Computed values

Q: What does DFT-r2SCAN give for NiAs-type scandium monotelluride (P63/mmc)?
A: The V/N is 26 A^3/atom.

Q: What does MACE-MPA-0 (machine-learned potential) give for MgFe2B2 (I4/mmm) (remark: not the ground state)?
A: The incompressibility is 140 GPa.